Simulation summary

BaZnO2 (Cmcm)
functional: HSE06
lattice constant a: 3.477 Å
lattice constant b: 11.98 Å
lattice constant c: 5.977 Å
density: 6.261 g/cm³
mean distance to the nearest neighbour: 2.179 Å
shortest distance from Ba to its first shell of neighbours: 2.745 Å

Ga2AsSb (Cm), -3% uniaxial strain along [100]
functional: r²SCAN
lattice constant a: 13.40 Å
lattice constant b: 4.190 Å
lattice constant c: 7.281 Å
density: 5.537 g/cm³
mean distance to the nearest neighbour: 2.483 Å
shortest distance from Sb to its first shell of neighbours: 2.597 Å

BrF4Li (I-4)
functional: GGA-PBEsol
lattice constant a: 6.492 Å
density: 2.782 g/cm³
mean distance to the nearest neighbour: 1.893 Å

InAlB2N4 (Pm), -2.25% uniaxial strain along [001]
functional: r²SCAN
lattice constant a: 4.778 Å
lattice constant b: 2.906 Å
lattice constant c: 5.157 Å
density: 5.088 g/cm³
mean distance to the nearest neighbour: 1.688 Å
shortest distance from Al to its first shell of neighbours: 1.891 Å

V4Pt intermetallic (R-3m)
functional: r²SCAN
lattice constant a: 4.231 Å
lattice constant c: 13.03 Å
density: 9.835 g/cm³
mean distance to the nearest neighbour: 2.515 Å

Cu3Au-type Ir3Ti, +1% biaxial strain in the (111) plane
functional: r²SCAN
lattice constant a: 3.871 Å
density: 17.89 g/cm³
mean distance to the nearest neighbour: 2.724 Å
shortest distance from Ir to its first shell of neighbours: 2.724 Å
longest distance from Ir to its first shell of neighbours: 2.750 Å
strain normal to the (111) plane: -0.465 %
observed: unstrained Ir3Ti (L1_2, Pm-3m): a = 3.847 Å

PdSi (P4/nmm)
functional: r²SCAN
lattice constant a: 3.379 Å
lattice constant c: 4.977 Å
density: 7.859 g/cm³
mean distance to the nearest neighbour: 2.443 Å
observed: PdSi (MnP type, Pnma): density = 7.76 g/cm³

AlGa2N2P (Cm)
functional: GGA-PBEsol
lattice constant a: 11.21 Å
lattice constant b: 3.366 Å
lattice constant c: 4.737 Å
density: 4.595 g/cm³
mean distance to the nearest neighbour: 1.997 Å
β of the conventional cell: 114.3 °